Simulation summary

Crystal & Symmetry & Case & Theory & Result \\
\hline
aluminum nitride & - & (N_i–N_i) defect complex, +1 charge state, S = 1/2, symmetry close to C1 & PBEsol on HSE06 geometries & integrated spin density summed over all Al sites 0.09 electrons; integrated spin density summed over all N sites 0.91 electrons \\
α-Al2O3 & R-3c & interstitial Mo, charge +2, spin 1, about S6 symmetry & DFT-HSE06 & integrated spin density summed over all Al sites 0.04 electrons; integrated spin density summed over all Mo sites 1.54 electrons; integrated spin density summed over all O sites 0.42 electrons \\